DFT results

NpTa4O12 [I4/mmm] | r2SCAN meta-GGA | nearest-neighbour Ta–O distance 1.94 Å | nearest-neighbour Np–O distance 2.39 Å